Simulation summary

HSE06 on r2SCAN geometries gives an H that isn't a hydroxyl's at an O vacancy holding two H (charge +1; with a neutral H atom or a hole on O) in InGaZnO4 in the amorphous state (remark: not checked against measurements; a learned potential made the glass; such forms are almost never the stable ones; some sites aren't minima in HSE06; most sites ionize in HSE06) an isotropic ¹H hyperfine coupling (mean over 10 sites) of 525 MHz, an isotropic ¹H hyperfine coupling (lowest of 10 sites) of 5 MHz, an isotropic ¹H hyperfine coupling (highest of 10 sites) of 949 MHz, a scatter (1σ) of the isotropic ¹H hyperfine coupling (over 10 sites) of 352 MHz, an isotropic ¹H hyperfine coupling (mean over the 4 sites where it's bonded to 1 In and 1 Zn) of 557 MHz and an isotropic ¹H hyperfine coupling (mean over the 4 sites where it's bonded to 2 Zn) of 567 MHz. RPBE//rev-vdW-DF2 gives CH3CCHCCH2* → CH3CCHCCH* + H* on Co/Si-terminated CoSi(100) (remark: not checked against measurements) a reaction energy (each species adsorbed separately) of -0.07 eV. r2SCAN predicts that the Σ43 (761)[-111] symmetric tilt grain boundary in diamond-cubic Si (remark: may depend on the cell's size) has a shortest Si-Si distance of 2.28 Å. r2SCAN+rVV10 predicts that SrTiO3 crystallized in a perovskite lattice ((001) film at +0.5% biaxial strain, space group Ima2, pseudocubic axes a ≤ b) (remark: not checked against measurements; its symmetry isn't settled; omits the quantum motion that keeps real SrTiO3 non-polar) has a mean polar displacement of Ti along a of 0.061 Å, a mean polar displacement of Ti along b of 0.061 Å and a mean polar displacement of Ti along c of 0.000 Å. HSE06 predicts that the divacancy (VGe–VGe) in Ge (at the measured lattice, charge -3, spin 1/2, about C1 symmetry, nucleus: Ge with 3 Ge at 2.49 to 2.53 Å, 4.29 Å from the atom with the most spin) (remark: probably depends on the cell's size; sensitive to the k-mesh; rough, as it's sensitive to the k-mesh; the isotropic part lacks core polarization) has an isotropic ⁷³Ge hyperfine coupling a of 63.8 MHz and an axial ⁷³Ge hyperfine coupling b (A∥ = a + 2b) of 2.51 MHz. r2SCAN+rVV10 gives butanal adsorbed on SiOCH model surface of methylated a-SiO2 (2.8 Si-CH3/nm², 1.4 OH/nm²) (1.45 nm² cell) (remark: one patch of a glass that a learned potential made; the slab may have a lower form) a change in the cell's dipole moment on adsorption (positive if its positive end points outward) of 0.13 e Å, a zero-point correction to the adsorption energy of 0.05 eV and a harmonic entropy of adsorption (250 °C, 1 bar) of -175 J/(mol K). transition-state theory on r2SCAN+rVV10 gives the reaction SiH(NMe2)3 → Si(NMe2)3* + H* (SiH(NMe2)3 = tris(dimethylamino)silane) at a full inhibitor layer of aniline (bound by aniline → C6H6N* + ½ H2; 1.9 per nm²), less one molecule per cell, on pristine Ru(0001) (1.57 nm² cell, gas at 10 Pa) (remark: not checked against measurements; an upper limit; with estimated vibrations) a log10 of the reaction probability per collision (250 °C) of 0.0. r2SCAN+rVV10 predicts that an antipolar Pbca HfO2 (100) slab in vacuum (6 cation layers) (indexed on a 10.0 × 5.2 × 5.0 Å cell, with 2 NH3 taken up on each face per 26 Å² cell) (remark: not checked against measurements; sensitive to the arrangement of H; the k-mesh can miss a band edge) has an ionisation energy (mean of both faces) of 4.84 eV. r2SCAN with HSE06 band edges gives a nickel interstitial (Ni_i) in YAl3N4 (Cm) (an ordered alloy) (remark: a lower state may be missing; less sure for a partly filled d or f shell; an unsure finite-size correction; the carriers may be the host's own; a charge may not be stable; the host's gap may be too narrow) a transition level above valence band (+3/+2) of 0.32 eV and a transition level below conduction band (+3/+2) of 3.39 eV. HSE06 on r2SCAN geometries gives an O atom (neighbours In at 2.11 Å (which has 7 O), In at 2.13 Å (5 O), In at 2.17 Å (4 O), In at 2.27 Å (7 O); 2.96 Å from the defect) at an O vacancy (charge +1; the missing O was bonded to 3 In and 1 Ga; nearest metals In at 2.1 Å, In at 2.2 Å, In at 2.5 Å, Ga at 3.2 Å and Ga at 3.2 Å) in non-crystalline In-Ga oxide of metal composition In:Ga = 1:1 (remark: not checked against measurements; a learned potential made the glass; this form is never the stable one in HSE06) an isotropic ¹⁷O hyperfine coupling of -83.0 MHz, a principal ¹⁷O hyperfine value (smallest in size) of -71.0 MHz, a principal ¹⁷O hyperfine value (middle in size) of -72.0 MHz and a principal ¹⁷O hyperfine value (largest in size) of -106 MHz. ωB97M-V/SMD//B3LYP-D4 predicts that the second intermediate in the aqueous cleavage of the Si-O bond of Si(OSiH3)2(OH)-OSiH3 (a cluster model of SiO2) by H3PO4 with H3O⁺ (3 further explicit waters, etchant at 1 mol/L, its parts already together, associative path; at this point: adduct) has a Si-O Wiberg bond order (bond to the leaving group) of 0.71, an intrinsic atomic orbital charge on the central Si of 1.88 e and an intrinsic atomic orbital charge on the leaving O of -1.01 e. transition-state theory on rev-vdW-DF2//r2SCAN+rVV10 gives triethylaluminium adsorbed on a full inhibitor layer of (dimethylamino)trimethylsilane (bound by SiMe3(NMe2) → SiC5H14N* + ½ H2; 2.0 per nm²) on bare Mo(110) (1.54 nm² cell) (remark: not checked against measurements; the inhibitors move aside, over an unknown barrier; with estimated vibrations) a Arrhenius activation energy of molecular desorption (250 °C) of 1.19 eV, a log10 of the rate constant of molecular desorption in s⁻¹ (150 °C) of 5.7, a log10 of the rate constant of molecular desorption in s⁻¹ (250 °C) of 8.5 and a log10 of the rate constant of molecular desorption in s⁻¹ (350 °C) of 10.3. PBE0-D3(BJ)/SMD//B3LYP-D4 with no outer waters gives the aqueous conversion of [YCl2(OH)(H2O)4] (pentagonal bipyramidal, singlet) to [YCl2(OH)(H2O)5] (dodecahedral, singlet) (balanced by liquid water) (remark: not checked against measurements) a standard Gibbs energy change at 25 °C of 8.5 kJ/mol. optB88-vdW//rev-vdW-DF2 gives the reaction Co(acac)* → Co(CH3C(O)CHC(CH2)O)* + H* on Al/Co-terminated CoAl(110) (acac: acetylacetonate) (remark: the same calculation in rev-vdW-DF2 missed its lab check; the program warned about an electronic state) an activation barrier from the adsorbed reactant of 0.84 eV. r2SCAN + transition-state theory predicts that V_O in amorphous In-Ga-Zn-O (In:Ga:Zn = 2:1:2 at. ratio) (161-atom sample no. 1) (remark: a learned potential made the glass; not checked against measurements; corrected for the glass's own relaxation) has an activation energy of the defect's diffusivity (charge +2, 100 to 400 °C) of 1.17 eV and a log10 of the diffusivity's Arrhenius prefactor in cm²/s (charge +2, 100 to 400 °C) of -2.6. LC-ωPBE-D3(BJ)/SMD//B3LYP-D4 gives the aqueous cleavage of the Si-Si bond of SiH-Si at a corner of a ten-atom cage cut from silicon and capped with H, as on a (111) face (a cluster model of silicon) by F⁻ (3 further explicit waters, etchant at 1 mol/L, associative path) (remark: this method missed its lab check) a Gibbs energy barrier at 25 °C (largest rise from the reactants or any minimum reached first) of 132.9 kJ/mol and a log10 of the Eyring rate per bond in s⁻¹ (25 °C, 1 mol/L of etchant) of -10.5. transition-state theory on rev-vdW-DF2//r2SCAN+rVV10 gives the reaction [C2H5S]* + Mo(CO)6 → [C2H5S]Mo(CO)5* + CO at a full inhibitor layer of ethanethiol (bound by EtSH + OH* → C2H5S* + H2O; 4.5 per nm²), less one molecule per cell, on a-Al2O3 with an OH site density of 7.2 sites/nm² (1.11 nm² cell, gas at 10 Pa) (remark: not checked against measurements; one patch of a glass that a learned potential made; the slab has a lower form; with estimated vibrations) a Arrhenius activation energy of the reaction from the adsorbed state (250 °C) of 1.31 eV, a log10 of the rate constant of the reaction from the adsorbed state in s⁻¹ (250 °C) of 0.0, a log10 of the reverse rate constant in s⁻¹ (250 °C) of 6.4 and a log10 of the reaction probability per collision (250 °C) of -12.0. r2SCAN gives a Zn atom (bonded to 4 O; 3.79 Å from the defect) at interstitial H (charge -1; as a hydroxyl; nearest metals Zn at 2.2 Å, Zn at 2.4 Å, Zn at 2.4 Å, In at 2.6 Å and Zn at 2.7 Å) in non-crystalline In-Zn oxide of metal composition In:Zn = 1:3 (remark: not checked against measurements; a learned potential made the glass; it may ionize in a larger cell; metals trap two of the electrons, and in HSE06 such forms are almost never as stable as charge +1; includes a lasting rearrangement of the glass; without the cell's charged background, about 0.2 eV higher per unit of positive charge; with the core hole its sign may differ) an initial-state Zn 1s binding-energy shift (relative to its element's mean in the defect-free film) of 0.35 eV and an initial-state Zn 1s binding-energy shift (relative to the same atom without the defect) of -0.04 eV. optB88-vdW//rev-vdW-DF2 gives CH3C(C)CH adspecies on the Al termination of Al3Ti(110) (remark: the same calculation in rev-vdW-DF2 missed its lab check) a formation energy (against CH4(g) and H2(g)) of 3.93 eV. RPBE on rescaled r2SCAN geometries predicts that the P–vacancy complex in Rh (Fm-3m) (vacancies in equilibrium, under 1 bar each of PH3 and H2, if no compound forms) (remark: not checked against measurements; it has a very soft mode at the vacancy, so its vibrations are rough; beyond the dilute limit, so only a formal value) has a log10 of the solubility in P atoms per host atom (100 °C) of 4.8, a log10 of the solubility in P atoms per host atom (400 °C) of 4.0 and a log10 of the solubility in P atoms per host atom (800 °C) of 3.8. HSE06 on r2SCAN geometries predicts that the hexagonal stacking inclusion, four layers thick, on (111) in BN (F-43m) (both faces together) has a step in an electron's potential energy across the fault (going towards the cation face) of 0.176 eV. LC-ωPBE-D3(BJ)/SMD//B3LYP-D4 gives the aqueous cleavage of the Si-Br bond of SiH3-Br by HF (3 further explicit waters, etchant at 1 mol/L, associative path) (remark: this method missed its lab check) a Gibbs energy of the reactant complex relative to the separated reactants (25 °C) of 24.8 kJ/mol, a Gibbs energy of the first transition state relative to the separated reactants (Si-F forms and 2 H transfers, 25 °C) of 27.0 kJ/mol, a Gibbs energy of the intermediate relative to the separated reactants (adduct, 25 °C) of -1.5 kJ/mol and a Gibbs energy of the product complex relative to the separated reactants (25 °C) of -22.7 kJ/mol. scalar-relativistic r2SCAN gives an isolated Tc⁰–Au⁰ atom pair (lowest electronic state found) an energy of the next electron configuration found above the lowest (0.4 Å apart) of 0.64 eV, an energy of the next electron configuration found above the lowest (0.45 Å apart) of 0.92 eV, an energy of the next electron configuration found above the lowest (0.5 Å apart) of 0.22 eV, an energy of the next electron configuration found above the lowest (0.6 Å apart) of 0.16 eV, an energy of the next electron configuration found above the lowest (0.7 Å apart) of 0.25 eV and an energy of the next electron configuration found above the lowest (0.8 Å apart) of 0.02 eV. HSE06 on r2SCAN geometries gives a Zn atom (bonded to 4 O; 3.94 Å from the defect) at interstitial H (charge -1; as a hydroxyl; nearest metals Zn at 2.4 Å, Ga at 2.5 Å, Zn at 2.5 Å, Zn at 2.5 Å and Ga at 3.0 Å) in amorphous Ga-Zn oxide (Ga:Zn = 1:2) (remark: such values missed their lab check; a learned potential made the glass; metals trap two of the electrons, and in HSE06 such forms are almost never as stable as charge +1; the sign means little, as η is near 1) a quadrupole coupling C_Q of ⁶⁷Zn of -25.8 MHz.